{"compound": "monoclinic MgGa2GeO6", "space_group": "C2/c", "system": "(110) face, film thickness 12.9 Å", "method": "LDA", "electron affinity [eV]": 5.43}
{"compound": "rhombohedral RbZn2BO3Br2", "space_group": "R32", "system": "Hg at the Zn position (Hg_Zn), on 1 of 8 sublattice sites", "method": "HSE06", "energy of substitution [eV]": 2.69}
{"compound": "Ag2MnF6", "space_group": "C2/m", "system": "O substituting for F (site 2 of 2), 5.56% O", "method": "HSE06", "remark": "doubtful", "theoretical largest energy gap near the Fermi level [eV]": 1.511}
{"compound": "Nb6InS8", "space_group": "P3", "method": "PBEsol", "E_form [eV atom⁻¹]": -1.17}
{"compound": "TaTiSi2", "system": "film with its surfaces parallel to the (11-20) planes, film thickness ~7 Å, {110}-oriented with respect to the parent cubic axes, C in place of the outermost Si", "method": "PBEsol", "density of states within about 0.2 eV of the Fermi energy [states/eV per atom]": 0.631}
{"compound": "rhombohedral Sc6TaO12", "space_group": "R-3", "method": "r²SCAN", "volume [Å3/atom]": 11.4}
{"compound": "GaAl2AsSb2", "space_group": "Cm", "method": "HSE06", "a-axis length [Å]": 14.06, "lattice constant b [Å]": 4.239, "cell length c [Å]": 5.992, "calculated density [g/cm3]": 4.544, "average nearest-neighbor distance [Å]": 2.533, "β (conventional cell) [degrees]": 115.2}
{"compound": "monoclinic ordered In0.5Al0.5Cl3", "space_group": "C2", "method": "HISS", "theoretical E_gap [eV]": 6.00}